Calculated properties

1. tetragonal Lu<sub>8</sub>AsP<sub>3</sub>Sb<sub>4</sub> (I4/mmm, No. 139): PBEsol+SOC E<sub>f</sub> -1.2 eV per atom